- HfO2 [Pca21], C on O's site next to C on O's site, charge +1, at a 4-fold site of O, C1 symmetry, local vibrational mode: the only one, mainly a stretch of C-C: r²SCAN fraction of the mode's kinetic energy on one of the two C atoms of the defect 0.50, mode kinetic energy fraction on the second of the defect's two C atoms 0.50
- pristine gold (111) substrate, surface Au atom (bonded to H and 9 Au; 0.1 Å above the adsorbate-free surface's top heavy atom; one of 3 alike) beside the adsorbed product of the step SiH4 → SiH3* + H*, surface coverage 0.86 nm⁻²: r2SCAN ΔSCF on r2SCAN+rVV10 geometries (remark: its lab check passed, but had no case like this; the real surface's full reconstruction is left out; the product may have lower forms) Au 4f7/2 core-level binding energy (CLBE, Fermi-level reference, aligned to one measured peak) 83.74 eV, Au 4f7/2 binding energy shift relative to the substrate peak -0.20 eV, ΔBE_initial(Au 4f7/2) vs. substrate peak -0.18 eV, final-state relaxation term in BE(Au 4f7/2) − BE(substrate Au 4f7/2) -0.02 eV
- rhombohedral LaAlO3 [R-3c], N on O's site next to N on O's site, charge +4, C1 symmetry, atom: the other of the defect's two N, with 1 N and 2 La as neighbours: r²SCAN (remark: the structure may be metastable in r2SCAN) largest principal self-force constant with all other atoms frozen 134.2 eV/Å², on-site IFC (intermediate axis, other atoms fixed) 6.43 eV/Å², on-site IFC (softest axis, other atoms fixed) 4.50 eV/Å²
- HfO₂ (polar orthorhombic, No. 29) doped with Ba and Ta on 6.25% and 12.5% of the cation sites respectively, cell and ions relaxed to zero stress, single Hf₂₆Ta₄Ba₂O₆₄ SQS cell: r²SCAN (remark: not checked against measurements) Hill bulk modulus, BH 173 GPa, shear modulus G (VRH) 97 GPa